Computed values

| Formula | Symmetry | System | Theory | Remark | Result |
|---|---|---|---|---|---|
| MnAl2Ga | P42/mnm | - | PBEsol+SOC | - | density of states within about 0.4 eV of the Fermi level 0.387 states/eV per atom; largest spin moment on one atom 0.959 μB; largest orbital moment on one atom, in size 0.010 μB |
| Ti-Ni-Cu compound TiNi₂Cu | P4/mmm | - | hybrid DFT (HSE06) | - | density of states within about 0.4 eV of the Fermi level 0.290 states/eV per atom |
| ScPd2AgGa2 | P-3m1 | - | r²SCAN+SOC | - | density of states within about 0.4 eV of the Fermi level 0.424 states/eV per atom |
| Pt7Cu5 | C2 | Au substituting for Pt (site 3 of 5), 1 in 21 | DFT (PBEsol) | - | density of states within about 0.4 eV of the Fermi level 0.877 states/eV per atom |
| Sc₅N₄ (scandium nitride) | R-3m | N-site P (P_{N}) (site 1 of 2), P doping level: 25% | hybrid DFT (HSE06) | - | density of states within about 0.4 eV of the Fermi level 0.273 states/eV per atom |
| La-Ga-Al compound La₃Ga₃Al | P-1 | neutral Al on the La site (Al_{La}) (next to 2 Al, 6 Ga and 4 La), 28-atom simulation cell | r²SCAN+D4+SOC | - | density of states within about 0.4 eV of the Fermi level 0.548 states/eV per atom |
| Mo₁₀Si₅P | I422 | - | DFT (r2SCAN) | - | density of states within about 0.4 eV of the Fermi level 0.666 states/eV per atom |
| TaSe₄ (tantalum selenide) | C2/c | neutral interstitial Ar atom (Arᵢ), 30-atom simulation cell | hybrid DFT (HSE06) | - | density of states within about 0.4 eV of the Fermi level 0.170 states/eV per atom |
| Cr2TiW2N5 | P3m1 | B substituting for N (site 1 of 5), 1 in 20 | DFT (PBEsol) | doubtful | density of states within about 0.4 eV of the Fermi level 0.544 states/eV per atom; spin polarisation near the Fermi level -0.30 %; net spin moment of the cell 0.430 μB; largest spin moment on one atom 1.510 μB |
| Ca-Zn-Cu-Al compound Ca₄ZnCu₅Al₂ | Amm2 | - | DFT (PBEsol) | - | density of states within about 0.4 eV of the Fermi level 0.478 states/eV per atom; shear modulus (Hill average) 38.15 GPa; Young's modulus (Hill average) 96.27 GPa; highest zone-centre vibration of the computed cell 268.9 cm⁻¹; energy of mixing from Ca2Zn3Al and Ca2Cu3Al in the P63/mmc structure -3.919 meV/atom; Poisson's ratio (Hill average) 0.262 |
| Ti-Ru-Ir-Sn compound TiRuIrSn | I-4m2 | neutral Ru on the Sn site (Ru_{Sn}), 32-atom simulation cell | AM05 | - | density of states within about 0.4 eV of the Fermi level 0.412 states/eV per atom |
| HfSnS₂Te₂ | P-3m1 | neutral Sn on the Hf site (Sn_{Hf}), 24-atom simulation cell | LDA (VWN) | - | density of states within about 0.4 eV of the Fermi level 0.270 states/eV per atom |
| Mg-Fe compound MgFe₂ | Fd-3m | Mg-site Pb (Pb_{Mg}), site fraction 1/8 | DFT (r2SCAN) | - | density of states within about 0.4 eV of the Fermi level 0.737 states/eV per atom; spin polarisation near the Fermi level -51.35 %; net spin moment of the cell 40.31 μB; largest spin moment on one atom 2.765 μB |
| VW3Ir4 | Imm2 | - | DFT (PBEsol) | - | density of states within about 0.4 eV of the Fermi level 0.736 states/eV per atom |
| Ti6InBi | Pm-3 | neutral He interstitial, 32-atom cell | hybrid DFT (HSE06) | - | density of states within about 0.4 eV of the Fermi level 1.087 states/eV per atom |
| Ru-Ni-Al compound Ru₅NiAl₆ | P4/mmm | Ru-site Fe (Fe_{Ru}) (site 3 of 3), site fraction 1/20 | AM05 | - | density of states within about 0.4 eV of the Fermi level 0.648 states/eV per atom; spin polarisation near the Fermi level -7.68 %; largest spin moment on one atom 1.964 μB |
| Mg₃Y₃PtCuAl | P3 | - | DFT (r2SCAN) | - | density of states within about 0.4 eV of the Fermi level 0.659 states/eV per atom |
| Ti2Pt9Ge | P4/mmm | Ni substituting for Pt (site 1 of 4), 1 in 18 | hybrid DFT (HSE06) | - | density of states within about 0.4 eV of the Fermi level 0.277 states/eV per atom |
| Ti₂NbC₂N | I4mm | neutral Ti monovacancy (V_{Ti}) (next to 5 C and 1 N), 30-atom simulation cell | DFT (PBEsol) | - | density of states within about 0.4 eV of the Fermi level 0.293 states/eV per atom |
| Pd-Cu-Al compound PdCuAl₂ | P4/mmm | Cu-site Co (Co_{Cu}), site fraction 1/8 | r²SCAN+rVV10 | - | density of states within about 0.4 eV of the Fermi level 0.249 states/eV per atom |
| Ba6SrCa5Mg4 | C2/m | - | hybrid DFT (HSE06) | - | density of states within about 0.4 eV of the Fermi level 0.901 states/eV per atom |
| GaAl₃N₂Sb₂ | Cmm2 | - | MS-B86bl | - | density of states within about 0.4 eV of the Fermi level 0.216 states/eV per atom |
| Sr-Ga-Bi compound Sr₅Ga₅Bi | P-6m2 | - | hybrid DFT (HSE06) | - | density of states within about 0.4 eV of the Fermi level 0.209 states/eV per atom |
| Sr₂MgIr₃Sb₄ (strontium magnesium iridium antimonide) | P-4m2 | neutral Sb monovacancy (V_{Sb}) (site 1 of 3), 30-atom simulation cell | hybrid DFT (HSE06) | - | density of states within about 0.4 eV of the Fermi level 0.438 states/eV per atom |